DFT results

PBEsol ΔSCF on r²SCAN+rVV10 geometries gives a surface Co atom (bonded to 7 Si, and to Cl of the adsorbate; 0.5 Å below the adsorbate-free surface's top heavy atom) beside reacted InCl3 (split into Cl2In (on Co and Si) and Cl (on Co and Si)) on bare CoSi2(111), ending in a Si-Co-Si trilayer (coverage 0.91 per nm²) (remark: its lab check passed, but had no case like this; its calibration, in a metal, may not carry over; other products may be lower) a core-level Co 2p3/2 binding energy (from the Fermi level, calibrated to one measured line) of 778.36 eV. PBEsol ΔSCF on r²SCAN+rVV10 geometries predicts that a surface Co atom (bonded to 9 Co, and to O of the adsorbate; 0.2 Å above the adsorbate-free surface's top heavy atom) beside intact adsorbed MeOH on adsorbate-free Co(0001) (adsorbate coverage of 1.19 per nm²) (remark: its calibration, in a metal, may not carry over; about the mean of a spin-split line) has a core-level Co 2p3/2 binding energy (from the Fermi level, calibrated to one measured line) of 778.22 eV. HSE06 ΔSCF on r²SCAN+rVV10 geometries gives a Co atom (in a molecule with no bond to the surface; bonded to 5 C and Co; one of 2 alike) of intact adsorbed dicobalt hexacarbonyl tert-butylacetylene on amorphous SiO2 with 4.1 OH per nm² (coverage 0.69 per nm²) (remark: its lab check passed, but had no case like this; one small patch, and a learned potential made the glass; the surface is metastable, as it has a lower form; its calibration, in a metal, may not carry over; less sure for a transition metal in a compound) a core-level Co 2p3/2 binding energy (from the vacuum level of the adsorbate-free surface, calibrated to one measured line) of 786.03 eV. r²SCAN ΔSCF on r²SCAN+rVV10 geometries predicts that a Co atom (in C3H2CoNO4; bonded to H, 3 C and N, and to Ru of the surface) of reacted Co(CO)3(NO) (turned into C3HCoNO4 (with H from the slab, on H and Ru)) on H_fcc/Ru(0001) at θ_H = 1 (adsorbate coverage of 0.99 per nm²) (remark: its lab check passed, but had no case like this; its calibration, in a metal, may not carry over; other products may be lower; less sure for a transition metal in a compound) has a core-level Co 2p3/2 binding energy (from the Fermi level, calibrated to one measured line) of 780.11 eV.